{"formula": "monoclinic aluminum orthoniobate", "xc": "DSH", "calculated widest gap near the Fermi level [eV]": 6.651, "calculated gap between filled and empty levels [eV]": 6.651}
{"formula": "YSc2N3", "sg": "P21/m", "case": "(100) surface, 16.9 Å film", "xc": "DFT (PBEsol)", "electron affinity [eV]": 2.73}
{"formula": "V4Ni2Pd", "sg": "Cmmm", "xc": "MACE-MPA-0 (machine-learned potential)", "bulk modulus [GPa]": 170}
{"formula": "Ta2WMoN4", "sg": "P3m1", "case": "neutral Ta antisite on the Mo site (TaMo), vs. pure elements, 32 atoms/cell", "xc": "DFT (r2SCAN)", "formation energy [eV]": -1.37}
{"formula": "Bi6SbAs3Se4", "sg": "P1", "xc": "DFT (PBEsol)", "formation energy [eV/atom]": -0.10}
{"formula": "Pd5O8", "sg": "F-43m", "xc": "DFT (PBEsol)", "remark": "doubtful", "formation energy [eV/atom]": -0.35}
{"formula": "V2W", "sg": "P6_3/mmc", "xc": "HSE12", "density of states within about 0.4 eV of the Fermi level [states/eV per atom]": 0.354}
{"formula": "Fe3Co2Pt4Ni", "sg": "Pmm2", "xc": "DFT (PBEsol)", "magnetic moment [μB/atom]": 1.42}
{"formula": "La2Zn6Ge3", "sg": "P-62m", "case": "substitutional In on the Zn site (InZn) (7-fold site), substitution level 1/18", "xc": "PET-MAD-S 1.6 (machine-learned potential)", "substitution energy [eV]": 0.35}
{"formula": "Ti4Fe2Ir4Pd2ZnGa3", "sg": "Fmm2", "xc": "DFT (r2SCAN)", "density of states within about 0.4 eV of the Fermi level [states/eV per atom]": 0.367, "spin polarisation near the Fermi level [%]": 11.07, "largest spin moment on one atom [μB]": 1.423, "energy of mixing from Ti2FeIr2PdZn2 and Ti2FeIr2PdGa2 in the P-4m2 structure [meV/atom]": -25.00}
{"formula": "Ni3Ge (100) surface", "sg": "Pmmn", "case": "8.1 Å thick film", "xc": "TASK", "density of states within about 0.2 eV of the Fermi level [states/eV per atom]": 0.859}
{"formula": "GeSi12C", "sg": "R3m", "case": "substitutional Ga on the Ge site (GaGe), substitution level 1/4", "xc": "DFT (r2SCAN)", "density of states within about 0.4 eV of the Fermi level [states/eV per atom]": 0.076}
{"formula": "ZrIn2Ga", "sg": "I4/mmm", "case": "neutral Zr antisite on the In site (ZrIn), vs. pure elements, 36 atoms/cell", "xc": "DFT (PBEsol)", "formation energy [eV]": 0.77}
{"formula": "Ni2SnAs", "sg": "Pmmn", "xc": "DFT (PBEsol)", "elastic Debye temperature [K]": 330.1}
{"formula": "Lu2PbCl2", "sg": "R-3m", "case": "two-dimensional crystal, 1-layer", "xc": "HSE06+D3(BJ)", "electron affinity [eV]": 3.12}
{"formula": "CaPtZn3", "sg": "Cmcm", "case": "(110) surface, 20.5 Å film", "xc": "rev-vdW-DF2", "density of states within about 0.2 eV of the Fermi level [states/eV per atom]": 0.395}